Computed values

Na8UO6 (R-3), at 300 K
functional: r2SCAN+rVV10
median group velocity vg of the heat carriers in the most thermally resistive direction: 2.0 km s⁻¹
median heat-carrier lifetime in the least thermally conductive direction: 52 ps

CsH2AsO4 (cesium dihydrogen arsenate) (Fdd2), at 300 K
functional: r2SCAN meta-GGA
median speed of heat-carrying phonons along the highest-κ direction: 1.4 km s⁻¹
median τ of heat-carrying phonons along the κ_max direction: 3.5 ps

Rb2LiPO4 (Cmc21), at 300 K
functional: r2SCAN meta-GGA
median group velocity vg of the heat carriers in the most thermally resistive direction: 1.5 km s⁻¹
median heat-carrier lifetime in the least thermally conductive direction: 4.6 ps

RbEuI3 (Cmcm), at 300 K
functional: r2SCAN+rVV10
median group velocity vg of the heat carriers in the most thermally resistive direction: 0.78 km s⁻¹
median heat-carrier lifetime in the least thermally conductive direction: 7.0 ps

KCuO2 (potassium cuprate(III)) (Cmcm), at 600 K
functional: r2SCAN meta-GGA
median speed of heat-carrying phonons along the highest-κ direction: 3.9 km s⁻¹
median τ of heat-carrying phonons along the κ_max direction: 0.62 ps

Bi2TeO6 (P2_1/c), at 600 K
functional: r2SCAN meta-GGA
median speed of heat-carrying phonons along the highest-κ direction: 1.7 km s⁻¹
median τ of heat-carrying phonons along the κ_max direction: 5.9 ps

α-hafnium nitride bromide, at 300 K
functional: r2SCAN+rVV10
median speed of heat-carrying phonons along the highest-κ direction: 2.1 km s⁻¹
median τ of heat-carrying phonons along the κ_max direction: 10 ps

Cs2CoSiO4 (Cmc2_1), at 300 K
functional: r2SCAN+U
median group velocity vg of the heat carriers in the most thermally resistive direction: 1.2 km s⁻¹
median heat-carrier lifetime in the least thermally conductive direction: 9.3 ps